compound & space group & theory & result \\
\hline
Sc$_2$Al$_3$Ge$_2$ & #12 & r2SCAN meta-GGA & mean atomic volume 17.6 Å³ per atom \\
BaLaAl & Cmcm & r2SCAN meta-GGA & n(Al 3p) per atom summed over filled states 2.3; barycentre of the filled part of the Al 3p band referenced to the Fermi energy -1.42 eV \\
Pd$_4$CuSn & #12 & r2SCAN meta-GGA & imaginary part of the interband dielectric function at 3 eV 9.0; imaginary part of the interband dielectric function at 5 eV 5.3 \\
MnH10C8O12 & P-1 & r2SCAN+U+rVV10 & in-plane electron effective mass 3.3 m0; DOS effective mass m$_d$* of the conduction band 6.2 m0; effective density of states in the conduction band at room temperature 3.9e+20 cm⁻³; energy offset of the next same-spin conduction band 0.27 eV; energy distance to the bottom of the conduction band of opposite spin 0.00 eV; hole mass 8.7 m0 \\